Computed values

According to DD-PBE0 on HSE06 geometries, the Hᵢ-Y_Hf complex in ordered Hf₀.₅Zr₀.₅O₂ [Pc, No. 7] (spin-1/2 center of approximate C1 symmetry in the -1 charge state, polar o-phase, Hf and Zr ordered on alternate (001) planes) (remark: this charge is never the stable one) has an integrated spin density summed over all H sites of 0.23 electrons, an integrated spin density summed over all Hf sites of 0.06 electrons, an integrated spin density summed over all O sites of 0.27 electrons, an integrated spin density summed over all Y sites of 0.02 electrons and an integrated spin density summed over all Zr sites of 0.42 electrons.